Simulation summary

free-standing β-Ga2O3 (-201) slab (C2/m phase) with 6 cation layers, 12.2 × 3.0 × 5.8 Å cell setting, 2×1 lateral supercell, uptake of 2 HCl per 45 Å² of each surface by LDA on r²SCAN+rVV10 geometries (remark: not checked against measurements; sensitive to the arrangement of H) => absolute value of the vacuum-level discontinuity across the film 0.00 eV
brookite TiO2(001) (Pbca, free-standing slab, 6 cation layers), hkl in the 9.2 × 5.4 × 5.1 Å cell setting, 2 HCl/50 Å² adsorbed on each face by r²SCAN+rVV10 (remark: not checked against measurements; sensitive to the arrangement of H) => absolute value of the vacuum-level discontinuity across the film 0.00 eV, IP − IP_bare (each from the bulk valence band edge and averaged over both faces) 0.69 eV
Pca2_1 ZrO2 (100) slab in vacuum (6 cation layers), polarization along c, NH3 adsorbed on both sides, 2 per side per 26 Å² surface cell by PBEsol on r²SCAN+rVV10 geometries (remark: not checked against measurements; sensitive to the arrangement of H) => absolute value of the vacuum-level discontinuity across the film 0.00 eV
substrate-free HfO2 film 8 cation layers thick, cut parallel to the (110) plane of the monoclinic P21/c crystal, each surface carrying 5 added H2O per 38 Å² by r²SCAN+rVV10 (remark: not checked against measurements; some molecules are loosely bound and turn easily; sensitive to the arrangement of H) => absolute value of the vacuum-level discontinuity across the film 0.01 eV, IP − IP_bare (each from the bulk valence band edge and averaged over both faces) 0.51 eV
substrate-free Hf0.5Zr0.5O2 film 8 cation layers thick, cut parallel to the (-101) plane of the monoclinic P21/c crystal, layered Hf/Zr ordering, 4 adsorbed H2O per face, 35 Å² surface cell by r²SCAN on r²SCAN+rVV10 geometries (remark: not checked against measurements; some molecules are loosely bound and turn easily; sensitive to the arrangement of H) => absolute value of the vacuum-level discontinuity across the film 0.00 eV
unsupported (11-20) slab of corundum-type α-Al2O3 (space group R-3c) containing 6 cation layers, hkl in the 4.8 × 4.8 × 13.0 Å cell setting, 1 H2O/36 Å² adsorbed on each face by PBEsol on r²SCAN+rVV10 geometries (remark: not checked against measurements; sensitive to the arrangement of H) => absolute value of the vacuum-level discontinuity across the film 0.00 eV
free-standing (0001) film of 4 cation layers cut from hexagonal (P-3m1) La2O3, 3.9 × 3.9 × 6.1 Å cell setting, 2×2 lateral supercell, uptake of 7 H2O per 53 Å² of each surface by r²SCAN on r²SCAN+rVV10 geometries (remark: not checked against measurements; the film left that phase as it relaxed, and what it became depends on the search; the phase may yet survive in DFT; some molecules are loosely bound and turn easily; sensitive to the arrangement of H) => absolute value of the vacuum-level discontinuity across the film 0.00 eV
a free-standing (11-20) film of 10 cation layers cut from wurtzite (P63mc) ZnO, with 1 NH3 taken up on each face per 29 Å² cell by PBEsol on r²SCAN+rVV10 geometries (remark: not checked against measurements; sensitive to the arrangement of H) => absolute value of the vacuum-level discontinuity across the film 0.00 eV